Relaxed structures from a DFT study of interstitial C near the interface of amorphous HfO2 on amorphous InGaZn4O7

They can include metastable forms and reference structures, such as a clean host or a free molecule. Learned potentials proposed many of the starting structures, and made any amorphous part.

A periodic cell (CGa11Hf40In11O157Zn44, charge +4), relaxed in r2SCAN:
264
Lattice="11 0 0 0 11 0 0 0 26.5684" pbc="T T T"
O 4.324 8.568 0.235
O 0.007 7.041 0.512
O 2.972 6.421 0.621
In 1.772 2.61 0.807
O 9.649 9.285 0.903
O 6.672 8.831 1.001
Zn 7.272 7.02 1.101
O 10.529 1.738 1.154
O 6.134 5.482 1.286
Zn 5.884 1.711 1.363
O 1.9 9.885 1.438
O 1.296 4.48 1.463
Zn 2.877 8.246 1.527
O 5.094 10.929 1.527
In 7.958 10.332 1.618
Zn 4.402 5.92 1.962
Zn 0.175 9.662 1.976
Zn 10.022 7.238 2.087
O 7.7 1.325 2.222
Zn 3.303 10.996 2.215
O 5.213 3.198 2.368
O 2.498 1.773 2.526
Ga 9.151 2.348 2.51
Zn 5.483 9.059 2.564
O 8.786 4.097 2.653
Zn 6.787 4.288 2.682
O 8.325 7.118 2.853
O 4.214 7.702 2.92
Zn 1.483 5.109 3.24
O 3.448 5.351 3.621
O 7.021 9.889 3.598
O 0.058 6.391 3.657
O 10.405 9.183 3.736
Zn 1.029 1.841 3.808
In 3.758 3.186 3.791
O 10.143 1.65 3.909
O 3.958 10.544 4.039
In 8.927 5.564 4.222
Zn 5.774 0.192 4.375
O 1.756 3.502 4.506
O 2.164 8.314 4.527
Zn 8.082 8.589 4.481
O 6.962 4.817 4.6
Ga 3.59 6.977 4.643
Ga 0.384 7.891 4.717
Zn 10.117 10.893 4.676
O 5.067 2.025 4.995
O 1.238 0.247 5.132
Ga 2.703 9.978 5.193
Zn 6.398 3.298 5.558
O 8.232 7.132 5.676
O 5.03 7.349 5.728
Zn 1.04 4.689 5.95
O 10.027 4.947 5.924
O 8.911 10.323 6.034
Zn 6.465 6.09 6.136
O 2.371 6.104 6.233
O 6.013 10.817 6.366
Zn 9.522 3.183 6.511
O 0.05 7.926 6.511
Ga 1.157 1.329 6.668
Zn 4.673 1.27 6.748
O 7.826 2.352 6.68
Zn 5.347 8.959 6.745
Ga 7.716 0.431 6.902
O 0.439 2.995 6.942
O 5.299 4.46 6.874
O 3.279 9.441 6.889
O 2.844 1.106 7.361
In 9.434 6.614 7.359
Zn 10.265 9.576 7.37
Zn 3.686 5.321 7.483
Zn 1.982 7.688 7.531
O 10.972 0.387 7.707
O 7.587 5.508 7.952
O 6.344 8.334 8.338
O 5.211 2.002 8.481
In 6.468 3.697 8.49
Ga 2.659 10.458 8.457
O 7.71 0.266 8.716
O 10.635 5.546 8.731
O 9.387 8.402 8.72
O 1.357 9.152 8.748
Zn 0.661 3.905 8.775
O 3.45 6.925 8.834
O 2.603 4.166 8.86
Zn 3.301 2.369 9.189
Zn 4.627 8.361 9.443
Ga 0.219 0.952 9.459
Zn 5.769 0.524 9.57
In 6.729 6.483 9.602
O 4.194 10.259 9.558
O 2.033 0.795 9.788
In 7.7 9.356 9.784
O 10.71 2.632 9.878
O 5.316 4.926 10.009
In 10.903 8.957 10.297
Zn 8.264 1.401 10.395
O 7.342 3.153 10.412
In 3.258 5.525 10.437
O 10.086 10.897 10.385
Ga 10.269 5.922 10.472
O 8.415 6.144 10.867
O 6.053 8.029 10.851
O 4.017 2.166 11.029
O 0.559 7.125 11.006
O 6.922 0.016 11.068
Zn 5.554 3.369 11.373
In 3.35 0.064 11.481
O 8.924 8.876 11.484
Zn 8.39 4.309 11.656
O 10.4 4.596 11.767
Zn 10.786 2.674 11.851
O 1.603 9.861 11.876
O 2.257 4.63 12.088
O 3.7 6.933 12.06
Zn 2.074 8.009 12.069
Zn 9.32 10.668 12.209
O 9.074 1.669 12.255
Zn 2.737 2.716 12.48
Zn 8.223 7.406 12.521
Ga 5.138 8.019 12.545
O 4.692 9.81 12.528
Zn 6.347 10.834 12.907
O 5.117 4.076 13.123
Zn 0.577 5.557 13.052
O 0.983 1.877 13.165
O 3.707 1.038 13.429
O 6.468 7.066 13.435
Zn 3.51 5.24 13.54
Zn 1.013 10.893 13.532
O 8.156 4.182 13.592
O 6.521 1.669 13.715
O 1.341 7.298 13.701
Ga 8.241 2.34 13.806
O 10.186 10.088 13.834
O 9.505 6.755 13.851
Zn 6.423 5.099 14.083
Zn 10.679 8.231 14.26
O 7.146 9.655 14.257
O 2.987 3.301 14.482
Zn 4.036 10.402 14.599
Hf 4.83 2.317 14.661
O 10.978 4.424 14.673
O 4.456 8.405 14.702
O 2.062 10.088 14.998
O 9.255 1.577 15.123
Hf 1.148 2.878 15.098
Hf 9.276 5.373 15.321
O 3.114 5.98 15.308
Hf 2.509 7.912 15.335
Hf 8.717 10.443 15.333
Hf 6.489 7.934 15.474
O 7.285 6.007 15.65
O 5.264 3.916 15.898
O 4.767 0.775 16.007
O 0.592 8.032 16.083
O 8.435 8.466 16.102
O 0.709 1.397 16.298
O 8.268 3.86 16.262
O 7.542 0.537 16.581
O 10.249 10.142 16.574
O 1.917 3.623 16.889
Hf 3.523 4.872 16.964
O 5.281 6.533 16.989
O 5.835 9.105 16.983
Hf 1.29 10.458 16.984
O 9.848 6.15 17.119
Hf 8.815 2.128 17.168
O 2.847 8.83 17.164
Hf 6.647 4.747 17.378
Hf 10.054 8.194 17.367
Hf 5.826 0.054 17.627
O 10.195 3.588 18.205
Hf 4.398 7.938 18.16
O 2.084 0.721 18.292
O 7.322 2.86 18.335
O 2.983 6.243 18.342
O 10.094 1.07 18.39
Hf 0.944 2.344 18.39
O 4.874 4.2 18.4
O 0.312 9.443 18.643
O 7.719 5.829 18.742
O 4.682 9.866 18.934
O 7.432 0.161 19.039
O 8.799 8.697 18.955
Hf 9.663 5.333 19.096
O 5.084 1.454 19.157
O 2.204 3.752 19.401
O 0.286 6.826 19.391
Hf 9.338 10.65 19.618
O 5.668 7.462 19.774
Hf 4.097 3.182 19.976
Hf 1.885 5.643 20.14
Hf 7.095 1.901 20.166
Hf 7.656 7.757 20.302
Hf 1.012 8.73 20.372
O 0.568 1.979 20.486
Hf 4.309 10.931 20.523
O 2.759 7.623 20.578
O 2.351 10.238 20.566
O 10.817 4.639 20.741
O 8.877 1.198 20.892
O 8.29 3.712 20.913
O 8.968 6.457 20.926
O 5.791 3.271 21.011
O 3.286 1.607 21.133
O 3.708 5.12 21.091
O 10.831 10.35 21.138
O 8.304 9.551 21.345
O 6.115 0.504 21.432
Hf 10.019 2.741 21.554
Hf 4.694 7.423 21.564
Hf 1.533 0.676 21.74
O 4.683 9.439 21.888
O 10.935 8.001 22.119
O 1.411 5.972 22.213
O 6.69 7.963 22.189
Hf 10.281 5.917 22.382
Hf 6.916 4.113 22.451
O 5.708 5.805 22.601
Hf 6.564 10.074 22.747
O 2.278 3.508 22.945
Hf 9.751 9.871 22.925
O 10.924 1.402 22.977
O 1.708 9.702 23.044
Hf 3.643 4.912 23.147
O 10.47 3.958 23.225
O 7.834 2.6 23.283
O 3.624 7.184 23.298
O 8.336 5.473 23.42
Hf 1.575 7.647 23.428
O 4.995 3.447 23.601
O 8.225 10.94 23.646
O 2.343 1.047 23.728
O 8.779 8.28 23.84
Hf 7.066 7.019 24.096
O 5.726 0.45 24.212
Hf 1.01 2.77 24.17
O 0.01 6.695 24.498
Hf 4.179 1.833 24.609
O 5.854 8.698 24.574
O 2.572 5.661 24.809
O 10.766 9.707 24.786
Zn 9.286 4.236 24.87
Hf 1.806 10.383 24.943
Hf 7.478 1.564 24.993
O 5.575 5.96 25.203
O 2.21 8.405 25.238
Hf 3.985 7.185 25.459
O 2.723 2.883 25.606
O 3.61 0.027 25.701
O 9.522 1.296 25.74
O 0.195 3.948 25.688
Hf 9.832 8.075 25.653
O 7.904 3.437 25.852
O 8.182 6.941 25.912
O 0.718 1.123 25.986
O 5.604 2.33 26.034
Hf 5.459 10.085 26.113
Zn 6.227 4.345 26.21
O 7.238 0.062 26.347
Hf 1.194 5.617 26.318
C 10.496 1.364 26.471

A periodic cell (CGa11Hf40In11O157Zn44, charge +1, net moment 1 μB), relaxed in r2SCAN:
264
Lattice="11 0 0 0 11 0 0 0 26.5684" pbc="T T T"
O 4.486 8.579 0.104
O 10.987 6.827 0.434
O 2.981 6.462 0.699
O 7.045 9.034 0.701
O 9.981 9.154 0.847
In 1.42 2.321 1.036
Zn 7.386 7.073 1.011
In 8.484 10.64 0.969
O 6.228 5.495 1.251
O 2.011 9.998 1.262
Zn 6.021 1.681 1.39
O 5.18 10.896 1.443
Zn 3.045 8.399 1.496
O 1.32 4.327 1.57
Zn 4.513 5.988 1.941
Zn 0.294 10.203 2.027
Zn 10.152 7.553 2.092
Zn 3.426 0.038 2.228
O 7.935 1.253 2.171
O 10.923 1.333 2.187
Zn 5.88 9.174 2.383
O 5.461 3.139 2.511
O 2.674 1.794 2.587
O 8.921 3.992 2.733
Zn 6.96 4.309 2.668
O 8.413 7.057 2.669
O 4.477 7.844 2.778
Ga 9.306 2.225 2.869
Zn 1.53 5.172 3.286
O 3.525 5.465 3.585
O 0.135 6.518 3.588
In 3.82 3.218 3.742
O 10.625 9.359 3.699
O 7.004 9.937 3.738
Zn 1.03 1.849 3.88
In 9.003 5.673 4.139
O 3.977 10.593 4.058
Zn 5.773 0.217 4.446
O 1.794 3.55 4.478
Ga 3.815 7.146 4.458
O 2.306 8.332 4.482
O 9.966 1.838 4.605
O 7.041 4.872 4.594
Ga 0.493 7.981 4.672
Zn 10.144 10.898 4.802
Zn 7.93 8.821 4.87
O 5.065 2.058 5.047
O 1.282 0.274 5.167
Ga 2.748 10.017 5.218
Zn 6.414 3.346 5.513
O 8.275 7.177 5.668
O 5.118 7.403 5.699
O 10.043 4.961 5.854
Zn 1.046 4.685 5.969
Zn 6.522 6.095 6.14
O 8.861 10.289 6.118
Zn 9.572 3.069 6.166
O 2.312 6.068 6.373
O 0.081 7.978 6.453
O 5.998 10.847 6.458
Ga 1.185 1.353 6.701
Zn 4.678 1.336 6.793
O 7.784 2.402 6.755
Zn 5.343 8.988 6.787
O 5.347 4.489 6.894
O 3.298 9.446 6.911
Ga 7.698 0.49 6.956
O 0.47 3.007 6.952
In 9.494 6.58 7.32
O 2.859 1.102 7.429
Zn 10.3 9.55 7.409
Zn 3.69 5.27 7.475
Zn 1.986 7.634 7.558
O 0.007 0.36 7.713
O 7.64 5.521 7.952
In 6.589 3.646 8.439
O 6.369 8.335 8.352
O 5.232 2.014 8.54
Ga 2.668 10.439 8.483
Zn 0.656 3.895 8.747
O 10.696 5.577 8.738
O 9.435 8.371 8.748
O 7.731 0.264 8.765
O 1.384 9.11 8.769
O 2.613 4.129 8.911
O 3.494 6.912 8.873
Zn 3.315 2.344 9.228
Ga 0.217 0.936 9.462
Zn 4.649 8.352 9.454
Zn 5.761 0.513 9.614
In 6.737 6.451 9.591
O 4.191 10.239 9.611
O 2.022 0.757 9.84
O 10.671 2.613 9.838
In 7.738 9.334 9.788
O 5.347 4.894 10.046
In 10.954 8.942 10.338
Zn 8.267 1.365 10.424
O 7.367 3.123 10.433
In 3.287 5.507 10.444
O 10.099 10.875 10.406
Ga 10.276 5.923 10.468
O 8.423 6.128 10.882
O 6.061 7.994 10.859
O 4.05 2.094 11.069
O 0.552 7.102 11.082
O 6.915 10.975 11.102
Zn 5.564 3.346 11.357
O 8.94 8.856 11.508
In 3.315 10.993 11.531
Zn 8.405 4.28 11.645
O 10.4 4.568 11.745
Zn 10.756 2.644 11.787
O 1.575 9.79 11.929
O 2.264 4.604 12.085
O 3.706 6.87 12.137
Zn 2.07 7.95 12.169
Zn 9.366 10.632 12.238
O 9.074 1.612 12.301
Zn 2.723 2.688 12.402
Zn 8.262 7.38 12.534
Ga 5.163 7.953 12.531
O 4.681 9.732 12.596
Zn 6.351 10.777 12.929
O 1.002 1.839 13.001
Zn 0.577 5.46 13.055
O 5.131 4.002 13.167
O 6.503 7.035 13.434
O 3.688 0.942 13.48
O 8.168 4.123 13.587
Zn 3.5 5.162 13.57
Zn 1.015 10.884 13.671
O 6.523 1.608 13.781
Ga 8.245 2.284 13.847
O 1.345 7.153 13.78
O 9.497 6.692 13.898
O 10.176 10.006 13.88
Zn 6.456 5.09 13.978
Zn 10.702 8.152 14.293
O 7.111 9.591 14.291
O 2.947 3.232 14.422
Zn 4.046 10.271 14.605
Hf 4.79 2.237 14.661
O 10.928 4.305 14.653
O 4.465 8.25 14.785
O 2.131 9.77 14.898
Hf 1.125 2.723 14.986
O 9.268 1.545 15.188
Hf 9.257 5.272 15.326
Hf 8.692 10.352 15.35
O 3.093 5.793 15.39
Hf 2.525 7.744 15.408
Hf 6.459 7.852 15.516
O 7.234 5.908 15.619
O 0.926 0.911 15.65
O 4.733 0.709 16.036
O 5.121 3.789 16.016
O 8.418 8.369 16.114
O 0.587 7.985 16.154
O 8.181 3.786 16.26
O 7.489 0.478 16.54
O 10.182 10.04 16.623
O 1.83 3.338 16.833
Hf 1.25 10.302 16.854
Hf 3.391 4.651 17.034
O 5.326 6.552 17.012
O 5.837 9.098 17.026
O 9.774 6.043 17.138
Hf 8.703 2.07 17.207
O 2.823 8.783 17.207
Hf 6.563 4.72 17.353
Hf 10.023 8.066 17.425
Hf 5.805 0.06 17.652
O 1.921 0.683 18.111
O 10.235 3.514 18.065
Hf 4.402 7.933 18.161
O 10.122 1.048 18.311
O 7.21 2.861 18.33
O 2.921 6.197 18.265
Hf 0.9 2.303 18.505
O 4.842 4.248 18.477
O 0.225 9.434 18.657
O 7.642 5.849 18.764
O 8.691 8.676 18.912
O 7.466 0.279 19
O 4.674 9.878 18.971
Hf 9.542 5.105 19.147
O 5.042 1.49 19.221
O 2.27 3.755 19.287
O 0.289 6.87 19.341
Hf 9.338 10.609 19.544
O 5.577 7.388 19.784
Hf 1.846 5.672 20.031
Hf 4.145 3.22 20.058
Hf 7.614 7.594 20.193
Hf 7.163 1.976 20.283
Hf 1.014 8.752 20.327
O 8.592 3.655 20.379
O 0.609 1.979 20.535
O 2.752 7.609 20.524
O 2.342 10.29 20.584
Hf 4.299 10.969 20.553
O 10.934 4.647 20.697
O 8.942 1.114 20.839
O 9.014 6.416 20.873
O 5.864 3.426 21.089
O 3.611 5.09 21.091
O 10.841 10.346 21.099
O 3.284 1.648 21.243
O 8.302 9.488 21.308
O 6.133 0.482 21.399
Hf 9.977 2.728 21.518
Hf 4.628 7.386 21.582
Hf 1.53 0.676 21.858
O 4.68 9.413 21.872
O 6.678 7.879 22.088
O 10.925 8.023 22.05
O 1.427 5.982 22.242
Hf 10.275 5.869 22.359
O 7.786 2.503 22.635
Hf 6.592 9.952 22.607
O 5.555 5.848 22.662
Hf 9.771 9.826 22.83
Hf 6.573 4.116 22.888
O 10.791 1.283 22.962
O 1.958 3.445 23.114
Hf 3.23 4.902 23.106
O 1.723 9.756 23.084
O 10.288 3.933 23.184
O 8.199 5.514 23.275
O 3.504 7.193 23.335
Hf 1.497 7.732 23.435
O 8.203 10.909 23.555
O 4.702 3.502 23.672
O 8.732 8.288 23.848
O 2.158 1.06 23.883
O 5.617 0.668 24.146
Hf 7.039 7.073 24.062
Hf 0.615 2.676 24.335
O 10.933 6.672 24.334
O 6.036 8.905 24.421
Hf 7.44 1.538 24.493
O 10.764 9.57 24.679
Hf 3.94 1.94 24.837
O 2.517 5.567 24.919
O 7.31 3.609 24.955
Zn 9.041 4.649 25.027
Hf 1.758 10.383 25.073
O 5.579 6.12 25.242
O 9.473 1.707 25.324
O 2.146 8.389 25.274
Hf 3.865 7.129 25.503
Hf 9.899 7.939 25.614
O 3.612 0.025 25.689
O 10.815 4.071 25.714
O 2.242 2.822 25.785
O 8.303 6.633 25.795
O 0.356 0.901 25.965
Hf 5.521 10.19 26.018
C 10.008 0.853 26.086
O 7.119 0.523 26.218
Zn 5.931 4.353 26.243
O 5.11 2.567 26.295
Hf 1.187 5.388 26.476

A periodic cell (CGa11Hf40In11O157Zn44, charge +1, net moment 1 μB), relaxed in r2SCAN:
264
Lattice="11 0 0 0 11 0 0 0 26.5684" pbc="T T T"
Zn 10.062 0.987 0.19
O 0.011 6.95 0.5
O 3.103 6.401 0.576
In 1.556 2.567 0.866
O 9.8 9.178 0.901
O 2.074 9.939 0.942
O 6.777 9.092 1.028
Zn 7.298 7.202 1.073
C 9.541 10.319 1.127
O 6.216 5.598 1.25
Zn 2.986 8.322 1.302
O 5.244 0.169 1.543
Zn 5.481 2.088 1.5
O 1.44 4.53 1.478
O 10.663 1.98 1.889
In 7.462 10.92 1.892
Zn 3.285 0 2.033
Zn 4.364 5.719 1.99
Zn 10.106 7.302 2.127
O 2.54 1.784 2.529
O 7.49 1.915 2.453
O 4.985 3.651 2.499
Zn 5.555 8.983 2.602
Zn 6.816 4.409 2.69
O 8.826 4.359 2.702
Ga 9.168 2.595 2.825
O 8.335 7.292 2.815
O 4.207 7.712 2.782
Zn 1.345 5.181 3.255
Zn 0.808 1.844 3.633
O 3.273 5.47 3.721
O 10.996 6.487 3.716
O 6.86 9.976 3.734
In 3.522 3.25 3.864
O 3.855 10.495 3.897
O 10.162 9.213 3.977
In 8.828 5.766 4.268
O 1.51 3.522 4.448
Zn 5.548 0.231 4.463
O 9.842 1.91 4.478
Ga 3.571 7.133 4.513
Zn 8.216 8.76 4.481
O 6.887 4.902 4.624
O 2.095 8.357 4.556
Zn 10.053 10.977 4.721
Ga 0.298 7.993 4.779
O 4.888 2.091 5.009
O 1.182 0.348 5.061
Ga 2.62 10.056 5.138
Zn 6.248 3.375 5.521
O 8.117 7.244 5.723
O 4.934 7.441 5.689
O 9.879 4.965 5.925
Zn 0.871 4.695 5.968
Zn 9.448 3.057 6.142
O 8.796 10.439 6.109
Zn 6.365 6.174 6.151
O 2.157 6.042 6.432
O 5.887 10.893 6.419
Ga 1.095 1.375 6.63
O 10.957 7.944 6.58
O 7.65 2.439 6.725
Zn 4.569 1.346 6.8
Zn 5.25 9.015 6.784
O 3.249 9.622 6.836
Ga 7.579 0.525 6.947
O 0.318 2.989 6.949
O 5.237 4.521 6.904
O 2.753 1.214 7.412
In 9.35 6.605 7.375
Zn 10.091 9.588 7.366
Zn 3.58 5.282 7.505
O 0.06 0.281 7.701
Zn 1.783 7.546 7.665
O 7.526 5.543 7.989
O 6.271 8.352 8.348
Ga 2.598 10.467 8.448
O 5.167 2.038 8.516
In 6.495 3.678 8.45
Zn 0.572 3.9 8.739
O 10.641 5.608 8.738
O 7.641 0.285 8.752
O 9.326 8.406 8.762
O 1.414 9.07 8.832
O 2.528 4.139 8.933
O 3.435 6.894 8.887
Zn 3.24 2.356 9.233
Ga 0.189 0.929 9.435
Zn 4.571 8.36 9.469
Zn 5.694 0.559 9.631
O 4.144 10.259 9.574
In 6.681 6.469 9.65
O 1.989 0.76 9.833
O 10.62 2.595 9.823
In 7.644 9.357 9.815
O 5.309 4.885 10.052
In 10.905 8.947 10.319
Zn 8.243 1.358 10.43
O 7.34 3.121 10.409
O 10.058 10.877 10.375
In 3.258 5.502 10.472
Ga 10.253 5.924 10.485
O 8.4 6.117 10.889
O 6.014 8.019 10.871
O 4.049 2.08 11.038
O 6.864 0.001 11.097
O 0.517 7.119 11.079
Zn 5.556 3.332 11.374
O 8.906 8.872 11.504
In 3.309 10.978 11.527
Zn 8.402 4.255 11.636
O 10.407 4.548 11.72
Zn 10.764 2.622 11.784
O 1.569 9.79 11.92
O 2.275 4.582 12.097
O 3.704 6.879 12.117
Zn 2.058 7.954 12.166
Zn 9.399 10.627 12.25
O 9.075 1.594 12.293
Zn 2.743 2.659 12.414
Zn 8.297 7.386 12.556
Ga 5.15 7.948 12.609
O 4.696 9.742 12.59
Zn 6.374 10.774 12.949
O 1.017 1.82 12.983
Zn 0.575 5.438 13.059
O 5.148 4 13.166
O 6.547 7.006 13.417
O 3.719 0.947 13.459
O 8.194 4.094 13.565
Zn 3.497 5.126 13.606
Zn 1.052 10.865 13.691
O 6.556 1.608 13.786
O 1.406 7.107 13.775
Ga 8.287 2.264 13.876
O 9.57 6.657 13.859
O 10.226 9.966 13.865
Zn 6.491 5.065 13.98
Zn 10.765 8.116 14.309
O 7.186 9.573 14.265
O 2.971 3.211 14.406
O 10.965 4.264 14.627
Zn 4.09 10.268 14.599
Hf 4.823 2.229 14.673
O 4.542 8.202 14.71
O 2.204 9.722 14.873
Hf 1.16 2.69 14.997
O 9.361 1.518 15.174
Hf 9.311 5.246 15.318
O 3.149 5.755 15.434
Hf 2.604 7.706 15.405
Hf 8.766 10.312 15.357
Hf 6.539 7.825 15.513
O 1.012 0.853 15.617
O 7.302 5.874 15.6
O 4.786 0.681 16.018
O 5.162 3.764 16.026
O 0.675 7.95 16.142
O 8.501 8.325 16.089
O 8.256 3.741 16.233
O 7.558 0.471 16.506
O 10.266 9.993 16.617
O 1.893 3.291 16.82
Hf 1.337 10.262 16.853
O 5.436 6.562 17.003
O 5.908 9.099 16.987
Hf 3.451 4.612 17.097
O 9.86 6.006 17.101
Hf 8.793 2.036 17.217
O 2.929 8.753 17.181
Hf 6.663 4.706 17.365
Hf 10.126 8.014 17.434
Hf 5.887 0.061 17.643
O 2.012 0.645 18.099
O 10.328 3.487 18.063
Hf 4.515 7.922 18.166
O 10.234 1.013 18.288
O 7.317 2.867 18.329
O 3.041 6.202 18.299
Hf 0.986 2.261 18.523
O 4.956 4.251 18.486
O 0.356 9.37 18.64
O 7.759 5.818 18.747
O 8.791 8.653 18.885
O 7.584 0.289 18.963
O 4.77 9.869 18.958
O 5.154 1.47 19.194
O 2.397 3.758 19.229
Hf 9.657 5.082 19.16
O 0.357 6.79 19.285
Hf 9.441 10.575 19.56
O 5.707 7.401 19.785
Hf 1.931 5.65 20.045
Hf 4.271 3.193 20.065
Hf 7.742 7.609 20.221
Hf 7.298 1.975 20.278
Hf 1.145 8.756 20.343
O 8.727 3.626 20.386
O 0.731 1.946 20.536
O 2.84 7.558 20.593
Hf 4.443 10.947 20.568
O 0.035 4.628 20.723
O 2.489 10.26 20.679
O 9.065 1.107 20.824
O 9.086 6.371 20.909
O 5.99 3.39 21.087
O 3.694 5 21.143
O 10.972 10.33 21.054
O 3.437 1.633 21.234
O 8.459 9.497 21.268
O 6.268 0.504 21.403
Hf 10.106 2.705 21.545
Hf 4.785 7.35 21.612
Hf 1.676 0.688 21.92
O 4.862 9.409 21.858
O 0.088 7.937 22.003
O 6.832 7.922 22.102
O 1.533 5.899 22.259
Hf 10.344 5.863 22.409
O 5.822 5.86 22.602
Hf 6.796 9.978 22.591
O 7.957 2.509 22.675
O 1.876 3.175 22.904
Hf 6.64 4.064 22.928
Hf 10.079 9.86 22.89
O 10.897 1.149 22.965
Hf 3.074 4.634 23.063
O 1.508 9.731 23.146
O 10.411 3.889 23.207
O 3.71 7.378 23.346
O 8.388 5.47 23.425
Hf 1.691 7.703 23.402
O 8.414 10.862 23.539
O 4.737 3.462 23.581
O 9.028 8.182 23.684
O 2.361 0.942 23.927
Hf 7.224 7.079 24.035
O 5.838 0.662 24.241
Hf 0.685 2.477 24.442
O 0.103 6.633 24.386
O 6.304 8.961 24.447
Hf 7.755 1.484 24.558
Hf 4.098 1.895 24.808
O 2.595 5.648 24.751
O 7.292 3.567 24.944
Zn 9.231 4.128 24.869
O 10.738 9.732 24.942
O 9.592 2.022 25.226
O 5.738 6.131 25.175
O 2.139 8.28 25.297
Hf 4.028 7.113 25.417
Hf 1.891 10.362 25.369
Hf 10.008 7.942 25.496
O 2.481 3 25.576
O 0.063 4.073 25.729
O 3.823 0.068 25.765
O 8.245 7.104 25.91
Hf 5.699 10.202 25.999
O 0.885 1.029 26.084
Zn 6.043 4.448 26.211
O 7.426 0.41 26.323
O 5.119 2.722 26.313
Hf 1.258 5.573 26.329
O 4.531 8.619 26.551
